Simulation summary

According to DFT-PBEsol, the band of the antisymmetric C-H stretch of CH2 bonded to C and N (the higher in wavenumber of 2 such; one mode per cell) at the reacting site before the step O-H* + (O)2Hf(NEtMe)2* → (O)3Hf(NEtMe)* + HNEtMe (earlier: Hf(NEtMe)4 binds at O-H and loses NEtMe as HNEtMe, then the grafted group loses NEtMe as HNEtMe to another O-H) on OH-terminated amorphous SiO2 (4.1 OH nm⁻²) (lateral cell size 1.5 nm²) (remark: such values missed their lab check in r2SCAN+rVV10; one small patch, and a learned potential made the glass) has a harmonic wavenumber of 2966 cm-1.